Calculated properties

[GW (G0W0@r²SCAN)] Mg₃PbS₆Zn₂ (P1, No. 1), constrained to the Mg₃HgZn₂S₆ lattice: calculated band gap = 2.78 eV
[MS-B86bl] CuRu₂Zr₃ (Cmmm, No. 65): calculated band gap = 0.00 eV
[HSE06] Ge6Se5Te (C2/m), at 8 GPa: calculated band gap = 0.00 eV
[r2SCAN] GaIn₅P₄Sb₂ (Pmm2, No. 25), -1.6% isotropic strain within the (010) plane: calculated band gap = 0.17 eV
[PBEsol] cubic perovskite BaO₃Ti, -0.8% isotropic strain within the (001) plane: calculated band gap = 1.77 eV [measured: unstrained BaO3Ti (Pm-3m): band gap = 3.41 eV (thermal gap from high-temperature equilibrium conductivity (above 600 C), conductivity minimum vs PO2)]
[HSE06] Ta7NbAu4 (I4mm): calculated band gap = 0.00 eV
[LDA (VWN)] Ag₄Au₄Pt (I4/mmm, No. 139): calculated band gap = 0.00 eV
[r2SCAN] KNaO₄Zn₃ (Cm, No. 8): calculated band gap = 1.68 eV
[HSE06] Cu₂Ni₅Ti (I4/mmm, No. 139), +0.8% isotropic strain within the (001) plane: calculated band gap = 0.00 eV
[TPSSh] C4H5F3O3 (P-1), at 3 GPa: calculated band gap = 6.15 eV
[GW (G0W0@PBE)] NaCl-type GaTe: calculated band gap = 0.00 eV [measured: GaTe (layered, C2/m): band gap = 1.8 eV (0 K)]
[HSE06] FLuO₃Se (P-1, No. 2), -0.5% isotropic strain within the (001) plane: calculated band gap = 5.52 eV